ωB97X-D3(BJ) run on gaseous Te(vinyl)Cl, name: chloro(vinyl)tellurium finished: Hirshfeld partial charge on tellurium = 0.21 e, net Hirshfeld charge of the vinyl fragment = -0.08 e, Hirshfeld partial charge on chlorine = -0.13 e
HSE06 hybrid DFT run on Ge on Mo's site in free-standing monolayer 2H-MoSe2 (remark: not checked against measurements) finished: formation energy when neutral (from diamond-structure Ge and bcc Mo) = 4.80 eV